Computed values

Formula & System & Method & Remark & Transition level above valence band of Si (+1/0) [eV] & Transition level above valence band of Si (0/-1) [eV] \\
\hline
interstitial hydrogen near the interface between SiO₂ and Si(001) & 1.2 Å into the Si from interface 1, bonded to 2 Si at charge +1, bonded to 1 Si at charge -1 & TASK & one site in one model; a metastable level in HSE06; the same calculation in HSE06 missed its lab check & 0.58 & 0.45 \\
interstitial hydrogen near the interface between HfSiO₄ and Si(001) & 0.1 Å into the Si from interface 2, the lower (001) face of Si against HfSiO4, bonded to 1 O at charge +1, bonded to 1 Si at charge -1 & DFT (r2SCAN) & one site in one model; a metastable level in HSE06; its rebonding leaves an atom further out short of a bond; the same calculation in HSE06 missed its lab check & 0.63 & 0.31 \\